{"formula": "Pb2GeSSe2", "sg": "Immm", "xc": "MACE-MPA-0 (machine-learned potential)", "bulk modulus B0 [GPa]": 51}
{"formula": "HfTiB4", "sg": "P6/mmm", "case": "+3.6% uniaxial strain along [0001]", "xc": "r2SCAN meta-GGA", "mean atomic volume [Å3/atom]": 9.4}
{"formula": "TiMoCo2Al4", "sg": "Pmm2, #25", "xc": "EAM (force field)", "remark": "without LO-TO splitting", "highest Γ-point phonon frequency [cm⁻¹]": 314}
{"formula": "NbMo2", "sg": "P-3m1", "xc": "DFT (PBEsol)", "mean atomic volume [Å3/atom]": 15.9}